Compound & System & Functional & Remark & Conduction band minimum at 0.56 of the way along Γ–K relative to the top vacuum level [eV] & CBM weight on layer 1 from the bottom [%] & CBM weight on layer 2 from the bottom [%] & CBM weight on layer 3 from the bottom [%] & CBM weight on layer 4 from the bottom [%] & CBM weight on layer 5 from the bottom [%] \\
\hline
a 5-layer stack of WSe2 in AbA BaB CbC BcB CbC stacking & sites lettered from the bottom, anions in capitals & rev-vdW-DF2 with spin-orbit coupling & not checked against measurements & -4.086 & 4 & 23 & 44 & 18 & 10 \\